(110) Ti₂Fe surface (I4/mmm, no. 139), 12.5 Å slab by LDA (remark: doubtful: it includes the strain energy of another functional's geometry) → surface energy 2.22 J/m2
MgSc₄Ag₂Zn (R-3m, no. 166), Pb replacing Mg, 1 out of 4 by MS-PBEl → density of states within about 0.4 eV of the Fermi level 0.849 states/eV per atom
HfNi2Si2 (I4/mmm), Ge substituting for Ni, 1 in 10 by TM → density of states within about 0.4 eV of the Fermi level 0.402 states/eV per atom
Sn4BiTe5 (I4/m), (110) surface, 21.1 Å film by r²SCAN → work function 3.79 eV
Ag₄SSe (P4mm, no. 99) by OFR2 → computed widest gap near the Fermi level 0.607 eV, computed gap between filled and empty levels 0.607 eV
YAl (Pm-3m, no. 221), Ta replacing Y, 1 out of 16 by r²SCAN → density of states within about 0.4 eV of the Fermi level 0.518 states/eV per atom
Cu₂HgBr₃I (P1, no. 1), Se replacing I, 1 out of 5 by r²SCAN → lattice constant a 5.977 Å, lattice constant b 5.913 Å, lattice constant c 6.972 Å, mean distance from the doped site to its 3 nearest neighbours 2.369 Å, change in volume per atom -1.771 %
La₂AgZn₄Ge₃ (P-4m2, no. 115), neutral Zn vacancy (site 1 of 3), pure-element reservoirs, 30-atom supercell by GGA-PBEsol (remark: doubtful) → formation energy 0.55 eV
(100) In₄Sn surface (P4/nbm, no. 125), 12.9 Å slab by HSE (remark: doubtful: it includes the strain energy of another functional's geometry) → surface energy 0.50 J/m2
HfZr₂TiMo₂O₁₂ (P1, no. 1) by HSE → magnetic moment 0.22 μB/atom
La₂Ag₃Cu₂ (C2/m, no. 12), neutral N in an interstitial position, 28 atoms per supercell by LDA → density of states within about 0.4 eV of the Fermi level 0.569 states/eV per atom
(001) ScNbGe surface (P4/nmm, no. 129), 14.8 Å slab by SCAN+rVV10 (remark: doubtful: it includes the strain energy of another functional's geometry) → surface energy 1.28 J/m2
Ba₃Ca₃Mg₂ (C2/m, no. 12) by r²SCAN → lattice constant a 8.288 Å, lattice constant b 21.06 Å, lattice constant c 5.875 Å, density 2.668 g/cm³, mean distance to the nearest neighbour 3.693 Å, mean distance from Ca to its 4 nearest neighbours 3.742 Å
orthorhombic RuB₂, Nb replacing Ru, 1 out of 8 by LDA (remark: doubtful: it includes the strain energy of another functional's geometry) → substitution energy -0.39 eV
Ca₂AlNbO₆ (P2₁/c, no. 14) by r²SCAN → formation energy -3.29 eV/atom
Y₈BiTe₄Se₃ (R-3m, no. 166), S replacing Se, 1 out of 6 by r²SCAN → density of states within about 0.4 eV of the Fermi level 0.415 states/eV per atom